Formula  Symmetry  System  Method  Tensile surface stress τ averaged over in-plane directions [N/m]
ThCr2Si2-type PrNi2As2  I4/mmm  (103) surface, ending in Ni over As  DFT-r2SCAN  1.2
Cd$_3$TeS$_2$(010)  Fdd2  terminated by S over Cd$_2$Te  r2SCAN+rVV10  0.4
V$_2$Pd$_3$(001)  I4/mmm  terminated by Pd over V  DFT-r2SCAN  0.9
ordered GeTe$_{0.5}$Se$_{0.5}$(010)  Pm  terminated by a half-occupied layer of GeTe over GeSe  r2SCAN+rVV10  0.1
ordered ScMg$_{0.5}$Zn$_{1.5}$(10-12)  P-3m1  terminated by Sc$_2$MgZn$_3$ over Sc$_2$MgZn$_3$  DFT-r2SCAN  1.0
ordered Cd$_{0.5}$Zn$_{0.5}$Te(001)  P-4m2  terminated by a half-occupied layer of Cd over Te  r2SCAN+rVV10  0.1
MgHfN2  I41/amd  (100) surface, ending in MgHfN2 over MgHfN2  DFT-r2SCAN  3.3
La$_5$Ru$_3$Al$_2$(100)  I2$_1$3  terminated by a half-occupied layer of La$_2$Ru$_2$ over La  DFT-r2SCAN  0.6